{"compound": "Fe substituting for In near the a-HfO2/a-In2O3 interface", "system": "3.0 Å into the amorphous In2O3 from interface 1", "method": "r2SCAN", "remark": "one site in one model; one charge is only metastable; the glass itself may hold the carrier", "ε(+1/0) − E_VBM, a-In2O3 [eV]": 1.21}